Fe$_5$CoNi$_2$ in I4/mmm, +2% (001) biaxial strain, out-of-plane dimension fixed by DFT-PBEsol -> magnetic moment 1.95 μB/atom
Li2TeCl6 in P-31m, +4.5% uniaxial strain along [1-100], other dimensions held by HSE06+D3 -> calculated direct gap E$_g$,dir 3.520 eV, strain energy 5.056 meV atom⁻¹, longitudinal stress in uniaxial tension (+) or compression (−) 1.512 GPa
Nb$_2$N in I4$_1$/amd by DFT-PBEsol -> mean atomic volume 13.0 Å^3/atom
NiPt$_2$ in Cmmm by AM05 -> magnetic moment 0.39 μB/atom